{"formula": "Nb6Re intermetallic", "sg": "R-3", "xc": "PET-OMAD-S (machine-learned potential)", "lowest optical phonon frequency at Γ (imaginary shown as negative) [cm⁻¹]": 115.3}
{"formula": "VMnCoPd intermetallic", "sg": "Pmmm", "xc": "PBEsol", "remark": "doubtful", "lowest optical phonon frequency at Γ (imaginary shown as negative) [cm⁻¹]": 143.1}
{"formula": "PbSnMgSe3 (lead tin magnesium selenide)", "sg": "P2_1/m", "xc": "SevenNet-0 (machine-learned potential)", "lowest optical phonon frequency at Γ (imaginary shown as negative) [cm⁻¹]": 23.70}
{"formula": "NaAg3HfS4 (sodium silver hafnium sulfide)", "sg": "P-43m", "xc": "r²SCAN", "lowest optical phonon frequency at Γ (imaginary shown as negative) [cm⁻¹]": 28.95}
{"formula": "V3Fe2", "sg": "P4/mmm", "xc": "PET-OMat-S (machine-learned potential)", "lowest optical phonon frequency at Γ (imaginary shown as negative) [cm⁻¹]": 70.89}
{"formula": "K2GeBr4", "sg": "I4/mmm", "xc": "PBEsol", "lowest optical phonon frequency at Γ (imaginary shown as negative) [cm⁻¹]": -25.96}
{"formula": "InSbTe2", "sg": "C2/m", "xc": "PET-MAD-S 1.6 (machine-learned potential)", "lowest optical phonon frequency at Γ (imaginary shown as negative) [cm⁻¹]": -27.72}
{"formula": "ZrPdAg intermetallic", "sg": "I4mm", "xc": "PBEsol", "lowest optical phonon frequency at Γ (imaginary shown as negative) [cm⁻¹]": 134.3}